Computed values

| Crystal | Symmetry | Case | Functional | EA [eV] | experiment |
|---|---|---|---|---|---|
| Ta2S3 | P21/m | (110) surface, 11.4 Å film | GAM | 3.44 | - |
| SnO2 | Fd-3m, #227 | (0 0 1) slab, slab thickness = 9.0 Å | DFT (r2SCAN) | 4.91 | SnO2 (P42/mnm): electron affinity = 4.9 eV |